Computed values

Q: What does r2SCAN meta-GGA give for interstitial O near the interface of Al2O3 on cation-terminated In0.5Ga0.5As(001) (9.0 Å into the In0.5Ga0.5As from interface 2, the lower cation-terminated (001) face of In0.5Ga0.5As against Al2O3, bonded to 1 As + 1 Ga at charge 0, bonded to 2 Ga + 2 In at charge -2) (remark: one site in one model; shallow levels aren't counted)?
A: The sole stable charge state within the In0.5Ga0.5As band gap is 0.00 e.